Compound; Symmetry; Theory; Result
H3 Rh1 Y1; No. 63; r2SCAN; "intraband plasma frequency 3.99 eV; √⟨v_F²⟩ 8.01 ×10⁵ m/s; electrical resistivity times electron MFP 25.3 ×10⁻¹⁶ Ω m²; minimum plasma energy ħω_p 0.63 eV; ħω_p (max) 6.86 eV; ρλ product along the best axis 8.58 ×10⁻¹⁶ Ω m²"
V4ReRu; P4/mmm; r2SCAN; "intraband plasma frequency 5.26 eV; √⟨v_F²⟩ 5.05 ×10⁵ m/s; electrical resistivity times electron MFP 10.4 ×10⁻¹⁶ Ω m²; minimum plasma energy ħω_p 4.69 eV; ħω_p (max) 5.52 eV; ρλ product along the best axis 9.65 ×10⁻¹⁶ Ω m²"
LaSi2; P6/mmm; r2SCAN; "intraband plasma frequency 6.15 eV; √⟨v_F²⟩ 6.79 ×10⁵ m/s; electrical resistivity times electron MFP 9.44 ×10⁻¹⁶ Ω m²; minimum plasma energy ħω_p 4.30 eV; ħω_p (max) 6.89 eV; ρλ product along the best axis 7.76 ×10⁻¹⁶ Ω m²"
Au2 La8 Si1; No. 12; r2SCAN; "intraband plasma frequency 2.38 eV; √⟨v_F²⟩ 2.69 ×10⁵ m/s; electrical resistivity times electron MFP 25.3 ×10⁻¹⁶ Ω m²; minimum plasma energy ħω_p 2.15 eV; ħω_p (max) 2.50 eV; ρλ product along the best axis 23.3 ×10⁻¹⁶ Ω m²"
NiCu5Ga2; P4/mmm; r2SCAN; "intraband plasma frequency 7.62 eV; √⟨v_F²⟩ 8.65 ×10⁵ m/s; electrical resistivity times electron MFP 7.50 ×10⁻¹⁶ Ω m²; minimum plasma energy ħω_p 7.04 eV; ħω_p (max) 7.89 eV; ρλ product along the best axis 7.05 ×10⁻¹⁶ Ω m²"
Li3 Np1 S6 Sn2; No. 12; r2SCAN; "intraband plasma frequency 2.13 eV; √⟨v_F²⟩ 3.41 ×10⁵ m/s; electrical resistivity times electron MFP 39.5 ×10⁻¹⁶ Ω m²; minimum plasma energy ħω_p 1.22 eV; ħω_p (max) 2.57 eV; ρλ product along the best axis 27.0 ×10⁻¹⁶ Ω m²"
Au4 Ga1 Mg1; No. 65; r2SCAN; "intraband plasma frequency 7.71 eV; √⟨v_F²⟩ 12.1 ×10⁵ m/s; electrical resistivity times electron MFP 10.2 ×10⁻¹⁶ Ω m²; minimum plasma energy ħω_p 7.14 eV; ħω_p (max) 8.19 eV; ρλ product along the best axis 8.97 ×10⁻¹⁶ Ω m²"
Co3 Ga5 Y2; No. 72; r2SCAN; "intraband plasma frequency 1.75 eV; √⟨v_F²⟩ 2.26 ×10⁵ m/s; electrical resistivity times electron MFP 39.0 ×10⁻¹⁶ Ω m²; minimum plasma energy ħω_p 1.47 eV; ħω_p (max) 1.95 eV; ρλ product along the best axis 31.3 ×10⁻¹⁶ Ω m²"
N1 Nb1 Ti2; No. 166; r2SCAN; "intraband plasma frequency 4.25 eV; √⟨v_F²⟩ 3.68 ×10⁵ m/s; electrical resistivity times electron MFP 10.7 ×10⁻¹⁶ Ω m²; minimum plasma energy ħω_p 3.63 eV; ħω_p (max) 4.52 eV; ρλ product along the best axis 9.69 ×10⁻¹⁶ Ω m²"
Cu3Si; I4/mmm; r2SCAN; "intraband plasma frequency 7.19 eV; √⟨v_F²⟩ 9.49 ×10⁵ m/s; electrical resistivity times electron MFP 9.66 ×10⁻¹⁶ Ω m²; minimum plasma energy ħω_p 6.62 eV; ħω_p (max) 7.46 eV; ρλ product along the best axis 9.24 ×10⁻¹⁶ Ω m²"
Ge1 La1 Pt2 Sb1; No. 11; r2SCAN; "intraband plasma frequency 4.35 eV; √⟨v_F²⟩ 6.34 ×10⁵ m/s; electrical resistivity times electron MFP 17.4 ×10⁻¹⁶ Ω m²; minimum plasma energy ħω_p 3.14 eV; ħω_p (max) 4.96 eV; ρλ product along the best axis 13.3 ×10⁻¹⁶ Ω m²"
VRh4Pt3; I4/mmm; r2SCAN; "intraband plasma frequency 5.16 eV; √⟨v_F²⟩ 4.77 ×10⁵ m/s; electrical resistivity times electron MFP 9.41 ×10⁻¹⁶ Ω m²; minimum plasma energy ħω_p 3.80 eV; ħω_p (max) 5.73 eV; ρλ product along the best axis 7.90 ×10⁻¹⁶ Ω m²"
Al1 Mg1 Y1; No. 189; r2SCAN; "intraband plasma frequency 1.82 eV; √⟨v_F²⟩ 4.32 ×10⁵ m/s; electrical resistivity times electron MFP 67.2 ×10⁻¹⁶ Ω m²; minimum plasma energy ħω_p 1.44 eV; ħω_p (max) 2.40 eV; ρλ product along the best axis 40.2 ×10⁻¹⁶ Ω m²"
Al1 Sr2 Zn1; No. 38; r2SCAN; "intraband plasma frequency 3.28 eV; √⟨v_F²⟩ 4.29 ×10⁵ m/s; electrical resistivity times electron MFP 21.1 ×10⁻¹⁶ Ω m²; minimum plasma energy ħω_p 2.18 eV; ħω_p (max) 4.06 eV; ρλ product along the best axis 14.2 ×10⁻¹⁶ Ω m²"
Ga1 Pd12 Sc3; No. 123; r2SCAN; "intraband plasma frequency 3.70 eV; √⟨v_F²⟩ 3.44 ×10⁵ m/s; electrical resistivity times electron MFP 14.5 ×10⁻¹⁶ Ω m²; minimum plasma energy ħω_p 2.94 eV; ħω_p (max) 4.03 eV; ρλ product along the best axis 12.7 ×10⁻¹⁶ Ω m²"
In1 La12 Rh6; No. 204; r2SCAN; "intraband plasma frequency 2.26 eV; √⟨v_F²⟩ 2.50 ×10⁵ m/s; electrical resistivity times electron MFP 25.7 ×10⁻¹⁶ Ω m²"